At the HSEsol level, Cs3AsS3 (space group P213) shows a net magnetic moment μ of 0.00 Bohr magnetons per atom.
According to r2SCAN meta-GGA, Li2CaMgN2 (space group P2_1/m) has a net magnetic moment μ of 0.00 Bohr magnetons per atom.
At the r2SCAN meta-GGA level, HfInB (space group P-6m2) shows a net magnetic moment μ of 0.00 Bohr magnetons per atom.
According to r2SCAN meta-GGA, Rb2KTaSe4 (space group P-1) has a net magnetic moment μ of 0.00 Bohr magnetons per atom.
At the r2SCAN meta-GGA level, Mn3Ni4Cu2Al3 (space group Immm) shows a net magnetic moment μ of 1.09 Bohr magnetons per atom.
At the r2SCAN meta-GGA level, La2Cr3O12 (space group C222) shows a net magnetic moment μ of 0.00 Bohr magnetons per atom.
According to GGA-PBE, Tl3Lu2Br9 (space group P-3m1) has a net magnetic moment μ of 0.00 Bohr magnetons per atom.
According to GGA-PBE, Zr2Nb3Sb3 (space group P63/mcm) has a net magnetic moment μ of 0.04 Bohr magnetons per atom.
At the r2SCAN meta-GGA level, Ba2CaZr2O7 (space group Cmc2_1) shows a net magnetic moment μ of 0.00 Bohr magnetons per atom.
At the r2SCAN meta-GGA level, ThNiB4 (space group P4/mmm) shows a net magnetic moment μ of 0.00 Bohr magnetons per atom.
At the r2SCAN meta-GGA level, RbErBeO3 (space group P63/mmc) (remark: 4f moments left out) shows a net magnetic moment μ of 0.00 Bohr magnetons per atom.
According to r2SCAN meta-GGA, NaPF6 (space group P63/m) has a net magnetic moment μ of 0.00 Bohr magnetons per atom.
According to GGA-PBE, K2ReBr6 (space group P2_1/c) has a net magnetic moment μ of 0.00 Bohr magnetons per atom.
According to r2SCAN+rVV10, GeNF (space group Pca21) has a net magnetic moment μ of 0.00 Bohr magnetons per atom.
According to r2SCAN meta-GGA, Mn3Co6Sn2As (space group P-3m1) has a net magnetic moment μ of 1.34 Bohr magnetons per atom.
At the GGA-PBEsol level, Na2Si2O5 (space group Ccc2) shows a net magnetic moment μ of 0.00 Bohr magnetons per atom.
According to r2SCAN meta-GGA, PdSb2 (space group Pnnm) has a net magnetic moment μ of 0.00 Bohr magnetons per atom.
According to GGA-PBE, MgTeO3 (space group P6_3mc) has a net magnetic moment μ of 0.00 Bohr magnetons per atom.
According to r2SCAN meta-GGA, ErRe2Si2 (space group Pmmn) (remark: 4f moments left out) has a net magnetic moment μ of 0.00 Bohr magnetons per atom.
At the r2SCAN meta-GGA level, BaAg2SnSe4 (space group I222) shows a net magnetic moment μ of 0.00 Bohr magnetons per atom.
At the r2SCAN+rVV10 level, NbVS4Cl4 (space group C2) shows a net magnetic moment μ of 0.00 Bohr magnetons per atom.
At the r2SCAN+U level, Cs3Co2Fe3O10 (space group P2_12_12) shows a net magnetic moment μ of 0.00 Bohr magnetons per atom.
At the GGA-PBEsol level, La3O4 (space group P-3m1) shows a net magnetic moment μ of 0.00 Bohr magnetons per atom.
At the r2SCAN+D4 level, S2Cl2·H2O (space group P21) shows a net magnetic moment μ of 0.00 Bohr magnetons per atom.
At the r2SCAN meta-GGA level, LuMoO4Cl (space group P-1) shows a net magnetic moment μ of 0.00 Bohr magnetons per atom.
At the r2SCAN+rVV10 level, RhI2Br (space group C2/m) shows a net magnetic moment μ of 0.00 Bohr magnetons per atom.
According to r2SCAN meta-GGA, Li (space group P6_3/mmc) has a net magnetic moment μ of 0.00 Bohr magnetons per atom.
At the GGA-PBE level, ZrPdSb (space group Pnma) shows a net magnetic moment μ of 0.00 Bohr magnetons per atom.
According to GGA-PBE, Zr3Nb6Ga (space group P4mm) has a net magnetic moment μ of 0.00 Bohr magnetons per atom.
According to r2SCAN meta-GGA, Mg3Nb6O11 (space group P-3m1) has a net magnetic moment μ of 0.00 Bohr magnetons per atom.
According to r2SCAN meta-GGA, BaSrZnWO6 (space group F-43m) has a net magnetic moment μ of 0.00 Bohr magnetons per atom.
According to HSE06 hybrid DFT, LiCuO (space group I4/mmm) has a net magnetic moment μ of 0.00 Bohr magnetons per atom.